Calculated properties

crystal  space group  case  theory  remark  result
NbMnCoAl  No. 216  -1.5% (001) biaxial strain, out-of-plane dimension fixed  PW91  -  lowest optical phonon at the zone centre (negative if imaginary) 222.7 cm⁻¹
CuGaSeTe  I212121  +3% biaxial strain in the (001) plane  DFT (LDA)  -  lowest optical phonon at the zone centre (negative if imaginary) 59.11 cm⁻¹
AuBr  No. 138  -1.2% (001) biaxial strain  PBE+D3(BJ)  -  lowest optical phonon at the zone centre (negative if imaginary) 21.34 cm⁻¹; mean electronic relative permittivity 6.545; long-wavelength refractive index (mean over directions) 2.558
InAlSb2  P-4m2  at 8 GPa  DFT (LDA)  -  lowest optical phonon at the zone centre (negative if imaginary) 12.78 cm⁻¹
AlInO3  R3c  -4.5% uniaxial strain along [11-20]  MACE-MPA-0 (machine-learned potential)  -  lowest optical phonon at the zone centre (negative if imaginary) 140.0 cm⁻¹
ordered AlP<sub>0.75</sub>As<sub>0.25</sub>  No. 121  +1% (001) biaxial strain  DFT (PBEsol)  -  lowest optical phonon at the zone centre (negative if imaginary) 121.5 cm⁻¹
half-Heusler TiNiSi  -  -  DFT (PBE)  -  lowest optical phonon at the zone centre (negative if imaginary) 293.5 cm⁻¹
Y2ScGaN4  R3m  -  DFT (PBEsol)  -  lowest optical phonon at the zone centre (negative if imaginary) 77.29 cm⁻¹; mean electronic relative permittivity 10.51
Mo2SSe2Te  P3m1  +0.5% biaxial strain in the (0001) plane  MACE-MPA-0+D3(BJ) (machine-learned potential)  -  lowest optical phonon at the zone centre (negative if imaginary) 17.91 cm⁻¹
LiBeAs  No. 129  +2.25% (110) biaxial strain, out-of-plane dimension fixed  DFT (PBE)  -  lowest optical phonon at the zone centre (negative if imaginary) 106.4 cm⁻¹; mean electronic relative permittivity 9.254; long-wavelength refractive index (mean over directions) 3.042
SrAgNiAs<sub>2</sub>  No. 119  -  DFT (PBE)  -  lowest optical phonon at the zone centre (negative if imaginary) 33.74 cm⁻¹
GaBAs2  R3m  +1% biaxial strain in the (10-10) plane  CHGNet 0.3.0 (machine-learned potential)  -  lowest optical phonon at the zone centre (negative if imaginary) -30.02 cm⁻¹
SnWO<sub>5</sub>  No. 38  -  PET-OMat-S (machine-learned potential)  -  lowest optical phonon at the zone centre (negative if imaginary) 27.07 cm⁻¹
YTaO2S2  R-3m  -  SevenNet-0 (machine-learned potential)  -  lowest optical phonon at the zone centre (negative if imaginary) -176.5 cm⁻¹
Mg2Hg2Se3Te  P3m1  -  PET-MAD-S 1.6 (machine-learned potential)  -  lowest optical phonon at the zone centre (negative if imaginary) 19.54 cm⁻¹
PbSi4C5  P3m1  -  PET-OMAD-S (machine-learned potential)  -  lowest optical phonon at the zone centre (negative if imaginary) 76.46 cm⁻¹
TaScS2  P-6m2  -  DFT (PBE)  -  lowest optical phonon at the zone centre (negative if imaginary) -53.18 cm⁻¹
L12 TiPt3  Pm-3m  +2.4% biaxial strain in the (001) plane  DFT (PBEsol)  -  lowest optical phonon at the zone centre (negative if imaginary) 84.57 cm⁻¹
ordered Mg<sub>0.5</sub>Zn<sub>0.5</sub>Te  No. 115  -  DFT (PBEsol)  -  lowest optical phonon at the zone centre (negative if imaginary) 52.92 cm⁻¹
GeTeO4  Cmmm  on the lattice of SnTeO4  DFT (PBEsol)  -  lowest optical phonon at the zone centre (negative if imaginary) -214.2 cm⁻¹
NbHfO4  Pmn21  -  MACE-MPA-0 (machine-learned potential)  -  lowest optical phonon at the zone centre (negative if imaginary) 16.93 cm⁻¹
Al<sub>2</sub>AsN  No. 123  -3% [100] uniaxial strain  DFT (LDA)  -  lowest optical phonon at the zone centre (negative if imaginary) -334.0 cm⁻¹
In<sub>3</sub>PSb<sub>2</sub>  No. 119  +1.5% (001) biaxial strain  DFT (PBE)  -  lowest optical phonon at the zone centre (negative if imaginary) 36.52 cm⁻¹
BaZrSn2O7  Imma  -  rigid-ion Morse (force field)  -  lowest optical phonon at the zone centre (negative if imaginary) -90.97 cm⁻¹
HgTe  No. 154  +2% (0001) biaxial strain  DFT (r2SCAN)  -  lowest optical phonon at the zone centre (negative if imaginary) 22.76 cm⁻¹
GeBiSbSe4  -  sheet  DFT (PBEsol)  -  lowest optical phonon at the zone centre (negative if imaginary) 33.89 cm⁻¹
TaS<sub>2</sub>  -  nanosheet  DFT (PBEsol)  -  lowest optical phonon at the zone centre (negative if imaginary) 224.0 cm⁻¹
WMo  Cmmm  -2.4% biaxial strain in the (001) plane  MACE-MPA-0 (machine-learned potential)  -  lowest optical phonon at the zone centre (negative if imaginary) 157.3 cm⁻¹
Sn3SSeTe  P3m1  -  DFT (LDA)  -  lowest optical phonon at the zone centre (negative if imaginary) 49.81 cm⁻¹
ordered Mg<sub>0.5</sub>Cd<sub>0.5</sub>SnO<sub>2</sub>  No. 38  -  MACE-MPA-0 (machine-learned potential)  doubtful: it relaxed to a cell whose proportions differ from the given one's by over 8%  lowest optical phonon at the zone centre (negative if imaginary) -40.22 cm⁻¹
ordered Sc<sub>0.75</sub>Al<sub>0.25</sub>N  No. 65  +1.6% (001) biaxial strain, out-of-plane dimension fixed  PET-OMAD-S (machine-learned potential)  -  lowest optical phonon at the zone centre (negative if imaginary) 137.7 cm⁻¹
alpha-PbO  P4/nmm  -  optB86b-vdW  -  lowest optical phonon at the zone centre (negative if imaginary) 82.49 cm⁻¹